Calculated properties

With r²SCAN ΔSCF, we obtain for a Ga atom (neighbours O at 1.81, 1.83, 1.84 and 1.86 Å; nearest metal Zn at 3.03 Å) in low-density amorphous structure of InGaZnO4 at 5.53 grams per cubic centimetre (defect-free, melt-quenched sample 1) (remark: not checked against measurements; a learned potential made the glass) a Ga 2p binding energy relative to the average for gallium in the defect-free film of -0.70 eV.
Calculations on interstitial H in β-Ga2O3 in C2/m (charge +1, atom: Ga with 4 O at 1.80 to 1.94 Å, 2.4 Å from the defect) with r²SCAN ΔSCF (remark: such values missed their lab check, which had only other elements) yield a ΔE_B(Ga 2p) relative to the same site in the perfect lattice of 0.72 eV, a ΔE_B(Ga 2p) relative to the perfect-crystal Ga site average of 0.77 eV, an initial-state contribution to the Ga 2p core-level shift relative to the same site in the perfect crystal of 0.72 eV and a core-hole screening component of the gallium 2p XPS chemical shift vs. the same crystallographic site in the defect-free crystal of 0.00 eV.